DFT results

A surface Zr atom (bonded to 6 O, and to O of the adsorbate; 1.1 Å below the adsorbate-free surface's top heavy atom) beside reacted acetylacetone (enol) (split into C5H7O2 (on Zr) and H (on O)) on hydroxylated m-ZrO₂(001) slab with 7.5 bridge-bonded OH per nm² of surface (coverage 0.93 per nm²) was studied in PBEsol ΔSCF on r2SCAN+rVV10 geometries (remark: its lab check passed, but had no case like this; its calibration, in a metal, may not carry over; other products may be lower; less sure for a transition metal in a compound), where its Zr 3d5/2 core ionization energy (relative to the vacuum level of the surface with no adsorbate, calibrated using one experimental peak) equals 186.51 eV.